Crystal, System, Method, Remark, Interstitial segregation energy from bulk CoSi2 at the lowest-energy segregation site (negative if exothermic) [eV]
B interstitial at the coincidence-site interface between Si-terminated CoSi2(111) and N-terminated WC-type TaN(0001), "Γ = 1/0.86 atoms/nm², 7:12 interface supercell, twisted by 10.9°, TaN lattice strained -2.2% and -2.2%", r2SCAN, "not checked against measurements; an idealized interface, with no sites tried inside the TaN; a lower structure may exist; the clean interface may be only metastable", -3.01
F interstitial located at the Sigma 11 (113)[1-10] symmetric tilt boundary in fluorite CoSi2, area per solute atom of 0.94 nm², r2SCAN, not checked against measurements, -2.79
Si-terminated CoSi2(111)/Ru(0001) coincidence interface containing interstitial O, "one solute atom per 0.86 nm², with Ru strained 2% and 2% to fit a 7:13 surface-cell match at 5.2° rotation", PBEsol, "not checked against measurements; an idealized interface, with no sites tried inside the Ru", -0.77